At the PBEsol ΔSCF on r²SCAN+rVV10 geometries level, a surface Al atom (bonded to F and 2 O, and to C of the adsorbate; 1.0 Å below the adsorbate-free surface's top heavy atom) beside intact adsorbed MgCp2 on amorphous Al2O3 with 7.2 F per nm² (coverage 0.90 per nm²) (remark: its lab check passed, but had no case like this; one small patch, and a learned potential made the glass; the surface is metastable, as it has a lower form; partly dissociated, with a bond stretched by over 18%; a bond of the surface opens) shows a ΔBE(Al 2p3/2) vs. the substrate peak of -0.14 eV. At the r²SCAN level, rutile GeO2 (P42/mnm) doped with Hf on 6.25% of the Ge sites (2.2×10²¹ cm⁻³) (neutral dopants arranged periodically, cell fixed to the undoped r2SCAN cell) (remark: not checked against measurements) shows an average relative lattice constant change expected on relaxing the supercell of 0.721 %, a stress-free strain along c of 0.850 %, a lattice strain ε_⊥c for an unconstrained cell of 0.657 %, a doping-induced linear strain coefficient β (ε = βN) of 3.22 Å³ and a calculated change in E_g due only to the lattice strain from the dopants of -0.306 eV. At the G0W0@ωB97X-D3(BJ)//ωB97X-D3(BJ) level, gaseous OCH3 (name: methoxy radical) (remark: not checked against measurements) shows a binding energy of the occupied level numbered 7 from the HOMO, degenerate sets counted once of 16.4 eV, a binding energy of the occupied level numbered 8 from the HOMO, degenerate sets counted once of 17.1 eV, a binding energy of the occupied level numbered 9 from the HOMO, degenerate sets counted once of 22.1 eV, a binding energy of the occupied level numbered 10 from the HOMO, degenerate sets counted once of 22.7 eV, a binding energy of the occupied level numbered 11 from the HOMO, degenerate sets counted once of 30.8 eV and a binding energy of the occupied level numbered 12 from the HOMO, degenerate sets counted once of 32.4 eV. At the r²SCAN+rVV10 level, a single Ni adatom at a close-packed step of V(110) (remark: this method missed its lab check on barriers; the adatom is metastable, as it's lower once it enters or rearranges the surface) shows a hopping activation energy on the upper side of the step, on the terrace of 0.338 eV, an energy barrier for hops parallel to the step, at its lower edge of 0.360 eV, a hopping barrier for interlayer transport down the step, measured from the upper-edge site of 1.358 eV, an Ehrlich–Schwöbel barrier via hopping (saddle-point energy at the step minus that on the terrace) of 1.244 eV, a step-down diffusion barrier via atomic exchange, relative to the upper-edge site of 0.305 eV and an Ehrlich-Schwoebel (ES) barrier, exchange mechanism, as descent saddle minus terrace saddle of 0.191 eV. At the PBE0-D3(BJ)//ωB97X-D3(BJ) level, a ligand-transfer intermediate in the gas-phase reaction HfI4 + BCl3 → HfClI3 + BCl2I (singlet state, after bond formation but before bond cleavage) (remark: not checked against measurements) shows an enthalpy change from the free reactants at 298 K of -3.2 kJ/mol. At the r²SCAN level, an O atom (bonded to 1 In, 1 Ga and 1 Zn; 3.33 Å from the defect) at interstitial H (charge -1; as H on metal; nearest metals Ga at 1.7 Å, In at 1.9 Å, In at 2.3 Å, Zn at 3.2 Å and Ga at 3.5 Å) in amorphous oxide with a metal composition of In:Ga:Zn = 3:1:2 (remark: such values missed their lab check; a learned potential made the glass; usually not the lowest form at this charge) shows a ¹⁷O quadrupolar coupling constant C_Q of 3.61 MHz and an asymmetry η_Q of the quadrupole coupling tensor of 0.70. According to r²SCAN, an O atom (bonded to 3 In; 2.92 Å from the defect) at an O vacancy (charge +2; the missing O was bonded to 3 In and 1 Zn; nearest metals Zn at 2.1 Å, In at 2.5 Å, In at 2.6 Å, In at 2.8 Å and Zn at 3.1 Å) in amorphous In-Ga-Zn oxide (In:Ga:Zn = 5:1:3) (remark: such values missed their lab check; a learned potential made the glass; includes a lasting rearrangement of the glass) has a ¹⁷O quadrupolar coupling constant C_Q of 4.51 MHz and an asymmetry η_Q of the quadrupole coupling tensor of 0.70. According to r²SCAN+rVV10 on rescaled rev-vdW-DF2 geometries, outward diffusion of S at the stepped Mo(321) surface (1.8 S atoms/nm², from its most stable site 2.15 to 4.3 Å deep to that on the surface) (remark: not checked against measurements; metastable, as a structure with a displaced host atom lies over 1 eV lower; the saddle leads to a state with a displaced host atom; not the effective barrier, as the route passes a lower minimum that would trap the atom) has a transition-state energy relative to the initial state, excluding zero-point energy of 0.42 eV. According to PBEsol, the band of the bend of OH bonded to two Hf (mixed with the antisymmetric Hf-O stretch of O bonded to three Hf; the 3rd highest in wavenumber of 4 such; one mode per cell) at the reacting site after the step O-HfCl3* + H2O → O-HfCl2(OH)* + HCl (earlier: HfCl4 binds at O-H and loses Cl as HCl) on hydroxylated m-HfO2(-111) with 2.3 terminal and 2.3 bridging OH groups per nm² (lateral cell size 1.3 nm²) (remark: not checked against measurements; the product may have lower forms) has a per-cell infrared absorption intensity for light polarized normal to the surface of 0.0 km/mol. At the r²SCAN ΔSCF on r²SCAN+rVV10 geometries level, an F atom (in F2Si; bonded to Si; one of 2 alike) of reacted SiF2 (turned into CH3F2Si (with CH3 from the slab, on Si)) on α-cristobalite SiO2(101) with 2.4 OSiMe3 and 2.4 OH per nm² (coverage 0.61 per nm²) (remark: not checked against measurements; one of several forms of this termination; other products may be lower) shows a F 1s binding energy shift relative to F bonded to Si in gas-phase SiF2 of -1.86 eV, a F 1s CLS in the initial-state approximation, relative to F bonded to Si in isolated SiF2 molecules of -0.93 eV and a final-state term of ΔBE(F 1s) vs. gas-phase SiF2 (reference F bonded to Si) of -0.93 eV. At the DD-PBE0 on HSE06 geometries level, Ni at the Sn position in cassiterite (stannic oxide) (charge +1, spin 1/2, about C2v symmetry, nucleus: Ni with 6 O at 1.85 to 1.93 Å, part of the defect, 1.93 Å from the atom with the most spin) shows a spin density integrated over the atom's Voronoi cell of -0.020 electrons. At the LDA on r²SCAN+rVV10 geometries level, an unsupported (112) nanosheet comprising 8 cationic layers of t-Hf0.5Zr0.5O2 (P42/nmc) (Miller indices referred to a 3.6 × 3.6 × 5.2 Å cell, alternating Hf and Zr planes, 1 O each replaced by 2 Cl per surface per 37 Å² cell) (remark: not checked against measurements; it may have no barrier to the lower form; only metastable) shows an E_surf (mean of both faces, relative to the crystal and free HCl and H2O at 0 K) of 0.65 J/m^2, an energy above the monoclinic bulk (space group P21/c), with HCl and H2O referenced to the free molecules at 0 K of 271.5 meV per cation and an absolute vacuum-level difference between the two surfaces of 0.10 eV. At the one-shot HSE06 on r²SCAN+rVV10 orbitals and geometries level, a free-standing HfO2 slab (parent phase: polar orthorhombic Pca21, orientation: (100), cation layers: 6) (polar axis c, 1×2 cell, bare, 1 Ce for Hf per 51 Å² cell, dopants in the middle layers) (remark: not checked against measurements) shows an incorporation energy per Ce dopant from fluorite-structure CeO2, with monoclinic HfO2 as by-product of 0.565 eV per Ce. According to detailed balance with unit sticking on r²SCAN+rVV10//rev-vdW-DF2, AlH2Cp adsorbed on Al/Ru-terminated RuAl(110) (remark: the same calculation in rev-vdW-DF2 missed its lab check on binding energies; an adsorbate's ring lies on the surface, and has nearly left its metal; the slab's lower magnetic state isn't used) has a log10(k_des/s⁻¹) at 200 °C of -31.9, a log10(k_des/s⁻¹) at 300 °C of -23.1 and a log10(k_des/s⁻¹) at 400 °C of -16.9. At the r²SCAN+rVV10 level, the reaction Si3H8(g) → Si3H7* + H* (dissociative adsorption) at the two atoms of one dimer (bare Ge and bare Ge) on clean Ge(001)-(2×1) (2.56 nm² slab cell) shows a formed Si-Ge bond length in the final state (FS) of 2.39 Å and a formed H-Ge bond length in the final state (FS) of 1.54 Å. At the HSE06 level, N on Si's site near the interface of pseudomorphic Si0.75Ge0.25 on Si(001) (Si0.75Ge0.25 side of interface 1, depth 3.1 Å, 4 Si first neighbours) (remark: one site in one model; shallow levels aren't counted) shows a thermodynamically stable charge state for E_F at the Si0.75Ge0.25 valence band maximum of 1 e and a q (E_F at Si0.75Ge0.25 CBM) of -1 e. At the PBEsol on r²SCAN+rVV10 geometries level, a wurtzite-type Al0.67Sc0.33N(0001) capacitor with Ti-terminated TiN(111) electrodes at zero bias (8 cation planes thick, ordered alloy with zigzag chains of the rarer cation, rock-salt TiN strained to fit the film, abrupt single-domain model, with 1 N removed and 1 O added for each outermost cation at its top interface) (remark: not checked against measurements; the electrode is strained by up to 5.6%; a band edge is near the Fermi level in r2SCAN+rVV10, so carriers may spill into the film) shows an up-minus-down polarization difference in n-type SBH, averaged over both electrodes of -1.03 eV. At the r²SCAN-D4//ωB97X-D3(BJ) level, the gas-phase protolysis Ir(EtCp)(CO)2 + CH3OH → Ir(CH3O)(CO)2 + EtCpH (EtCpH: 1-ethylcyclopentadiene) (remark: the same calculation in ωB97M-V missed its lab check on activation energies; the saddle lies below the separated products; part of the path wasn't followed, so the barrier may be higher) shows an activation enthalpy at 298 K relative to the separated reactants on the singlet surface of 59.6 kJ/mol. According to HSE06-D3//r²SCAN+rVV10, WF6 adsorbed on β-Si3N4(0001) with 6.0 Cl and 6.0 NH per nm² (coverage 0.67 per nm², reacted: split into WF5Cl (with Cl from the surface, unbound) and F (on Si), 1 W-F bond opened) (remark: not checked against measurements; other products may be lower) has an energy change on reactive adsorption of the gas-phase molecule (negative if exothermic) of -0.66 eV. According to r²SCAN+rVV10//rev-vdW-DF2, Cu(P(CH3)3)(acac) adsorbed on Al/Cu-terminated θ-CuAl2(101) (acac: acetylacetonate) (remark: the same calculation in rev-vdW-DF2 missed its lab check on binding energies; some starts fell apart, so it may be short-lived) has an adsorption Gibbs free energy ΔG_ads(T, p) at T = 200 °C and p = 10 Pa, harmonic approximation of -1.56 eV, an adsorption Gibbs free energy ΔG_ads(T, p) at T = 300 °C and p = 10 Pa, harmonic approximation of -1.26 eV and an adsorption Gibbs free energy ΔG_ads(T, p) at T = 400 °C and p = 10 Pa, harmonic approximation of -0.96 eV. According to LDA, (Li, Sc) co-doped layered hexagonal ZnO with 16.7% Li and 16.7% Sc on the cation sites, layers held flat (fully relaxed, single Zn32Li8Sc8O48 SQS) (remark: not checked against measurements) has an a-axis lattice parameter of 3.413 Å and a lattice constant c of 4.349 Å. According to a mean-field microkinetic model on optB88-vdW//rev-vdW-DF2 (worse than guessing on published processes), thermal ALD of Ni on Ni(111) from Ni(CO)4, then CH3CH2I, then H2 (doses: 10 Pa for 2 s then 100 Pa for 10 s then 100 Pa for 10 s, with 5 s purges) (remark: this model missed its lab check; the model has no sink for the precursor's carbon, so any that stays limits growth; unlimited, CVD-like growth from an endless supply of gas, with solid C favoured) has a net GPC (Ni, 100 °C) of 9.4 atoms/nm² and a net GPC (Ni, 200 °C) of 5400 atoms/nm². At the DD-RSH-CAM level, Ta at the Mg position in CdMg3Te4 (space group P-43m, No. 215) (ordered phase of the alloy) shows a ZPL (h⁺ capture at q = 0) of 2.44 eV, a lattice reorganization energy λ (h⁺ capture, initial q = 0) of 0.25 eV, an average phonon energy ⟨ħω⟩ for hole trapping at a defect of charge 0 of 23 meV, a lower limit on the Huang–Rhys factor for hole capture by a center of charge 0 of 10.8, a classical hole capture barrier from the configuration coordinate diagram (initial charge 0) of 4.82 eV and an E_em (radiative h⁺ capture, initial charge 0) of 2.19 eV. At the B3LYP-D4/C-PCM level, intermediate 3 for the HF2⁻-mediated scission of the Si–Ge bond in SiF3–Ge(SiH3)3 (model cluster for SiGe) in water (3 further explicit waters, etchant at 1 mol/L, associative path; at this point: with the bond broken and a new group on the center) shows a Si–Ge_LG distance (LG: leaving group) of 4.461 Å.